Calculations on an In atom (neighbours O at 2.11, 2.11, 2.22, 2.23 and 2.26 Å; nearest metal Ga at 2.95 Å; 2.41 Å from the defect) at an O vacancy (charge +1; the missing O was bonded to 2 In and 1 Ga; nearest metals Ga at 1.8 Å, In at 2.4 Å, In at 3.0 Å, Zn at 3.1 Å and In at 3.4 Å) in reduced-density amorphous InGaZnO4 (ρ = 5.53 g cm⁻³) with HSE06 on r2SCAN geometries (remark: not checked against measurements; a learned potential made the glass; it may ionize in a larger cell; this method's Ga and In couplings were 30 to 70% too small in two measured radicals; the isotropic part lacks core polarization; this form is never the stable one in HSE06) yield an isotropic hyperfine interaction with the indium-115 nucleus of 227 MHz, an A_min(¹¹⁵In) (hyperfine principal value of smallest magnitude) of 221 MHz, a principal hyperfine parameter A_ii of ¹¹⁵In (second largest in magnitude) of 222 MHz and a ¹¹⁵In hyperfine interaction along the principal axis of strongest coupling of 238 MHz.